compound & symmetry & case & method & remark & result & observed \\
\hline
LiBa3Ru2O9 & P-3m1 & neutral Li_i center, 30-atom cell & PBEsol+DMFT & - & largest lasting magnetic moment of any d shell in the paramagnetic regime 1.806 μ_B; maximum short-time (τ = 0) d-shell moment 2.315 μ_B & - \\
YAlN2 & Pna21 & (010) surface, 3.5 Å film & optB88-vdW & - & ionisation energy 3.80 eV & - \\
Mn3ReO6(010) surface & P21/c & 10.5 Å film & r²SCAN+rVV10 & not the ground state; doubtful: it includes the strain energy of another functional's geometry & E_surf 0.99 J/m2 & - \\
Y3InO & P63/mmc & neutral H_i center, 30-atom cell, from the pure elements & TM & doubtful: it includes the strain energy of another functional's geometry & defect formation energy -0.94 eV & - \\
MgAlGaSe2Te2 & C2 & - & PBEsol & - & volume per atom 28.4 Å^3/atom & - \\
CaNi2Ga & P63/mmc & (10-10) surface, 7.1 Å film & r²SCAN & - & DOS within ~0.2 eV of EF 0.541 states/eV per atom & - \\
calcite-type iron borate & - & - & r²SCAN & - & maximum atom-resolved spin moment 3.940 μ_B & ordered moment = 4.7 μB (for Fe, 77 K) \\
BaMg6Zn4 & P-6m2 & neutral V_Mg center (11-fold site), 33-atom cell & r²SCAN & - & mean radial shift ⟨Δr⟩ of the defect's first neighbours (negative if inward) -0.024 Å; largest displacement of a host atom 0.229 Å & - \\
Al5P3As2 & C2 & - & GW (G₀W₀@r²SCAN) & - & calculated widest gap in the density of states around EF 2.172 eV; calculated electronic gap between occupied and empty levels 2.172 eV & - \\
Nb4Mo & - & (110) surface slab, about 10 Å thick ({310} on the underlying cubic axes), with Ta for the outermost Nb & r²SCAN & - & DOS within ~0.2 eV of EF 0.967 states/eV per atom & - \\
Zr8N2O & C2/m & neutral Zr vacancy (12-fold site), 33-atom cell, from the pure elements & r²SCAN & - & defect formation energy 2.83 eV & - \\
ZrNi2Si2 & I4/mmm & - & N12 & - & DOS within ~0.4 eV of EF 0.578 states/eV per atom & - \\
Cu4ZrS4 & I-42m & (001) surface, 21.4 Å film & PBEsol & - & ionisation energy 5.81 eV & - \\
Nb3VTe8 & R-3m & - & rVV10 & not the ground state & bulk modulus B0 33 GPa & - \\
YSc2In3N6 & Cm & - & SevenNet-0 (machine-learned potential) & - & shear modulus (VRH average) 80.33 GPa; VRH-averaged elastic modulus E 207.4 GPa; VRH Poisson's ratio 0.291 & - \\
Li2SrSe2 & P-3m1 & - & PBEsol & - & lowest zone-center optical phonon frequency (negative if imaginary) 101.0 cm⁻¹; average high-frequency dielectric constant 4.942; directionally averaged long-wavelength refractive index 2.223; linear birefringence (e-ray index minus o-ray index) -0.006 & - \\